Computed values

Calculations on the Σ11 (113)[1-10] symmetric tilt grain boundary in fluorite CoSi2 with LAK + Landauer transport (remark: the same calculation in r2SCAN missed its lab check on pure metals' clean boundaries) yield a specific resistance of 2.05 fΩ m², a mean electron reflection probability of 62.0 % and a Landauer conductance per area of 0.3027 ×10¹⁵ S/m².

With r2SCAN ΔSCF on r2SCAN+rVV10 geometries, we obtain for a Si atom (in SiH; bonded to H, and to 4 Mo of the surface) of reacted SiHCl3 (split into SiH (on Mo) and 3 × Cl (on Mo)) on bare Mo(110) surface (adsorbed at a surface density of 0.89 × 10¹⁴ per cm²) (remark: not checked against measurements; other products may be lower) a core-level Si 2p3/2 binding-energy shift (relative to Si bonded to H and 3 Cl in gaseous SiHCl3, after adding the adsorbate-free surface's work function) of -6.24 eV, an initial-state part of the Si 2p3/2 shift (relative to Si bonded to H and 3 Cl in gaseous SiHCl3, after adding the adsorbate-free surface's work function) of -2.59 eV and a final-state (screening) part of the Si 2p3/2 shift (relative to Si bonded to H and 3 Cl in gaseous SiHCl3, after adding the adsorbate-free surface's work function) of -3.65 eV.

Calculations on the aqueous-phase hydrolysis of the Ga-As linkage by water in the Ga(OH)2(H2O)-AsH2 cluster representing GaAs (extra explicit H2O: 3, medium: pure water, reaction: hydrolysis) with PBE0-D3(BJ)/SMD//B3LYP-D4 (remark: this method missed its lab check; rough, as its top isn't a saddle; the metal has fewer neighbors than in many solids, so may react far more easily than its film; the metal may hold too few waters; ωB97M-V's barriers on metals are below measured ones) yield a Gibbs energy barrier at 25 °C (largest rise from the reactants or any minimum reached first) of 100.3 kJ/mol and a log10 of the Eyring rate per bond in s⁻¹ (25 °C, in pure water) of -4.8.

With r2SCAN, we obtain for the 6 Ga atoms in amorphous oxide with a metal composition of In:Ga:Zn = 5:1:6 (defect-free, melt-quenched sample 3) (remark: such values missed their lab check; a learned potential made the glass) a mean size of the quadrupole coupling C_Q of ⁷¹Ga (over all) of 17.7 MHz and a mean size of the quadrupole coupling C_Q of ⁷¹Ga (over the 5 bonded to 4 O) of 18.7 MHz.